intermediate in the aqueous cleavage of the Ga-P bond of Ga(OH)2(H2O)-PH2 (a cluster model of GaP) by acid hydrolysis with H3O⁺, 6 further explicit waters, etchant at 1 mol/L, hydrolysis; at this point: with the bond whole and no new group other than water on the metal | B3LYP-D4/C-PCM | d(Ga–P) for the bond to the leaving group 2.712 angstrom
third intermediate in the aqueous oxidation of the Ga-P bond of GaCl2(H2O)-PH2 (a cluster model of GaP) by H2O2, 3 further explicit waters, etchant at 1 mol/L, multistep oxidation; at this point: with the bond whole and a new group other than water on the metal after the oxidant has split | B3LYP-D4/C-PCM | d(Ga–P) for the bond to the leaving group 2.408 angstrom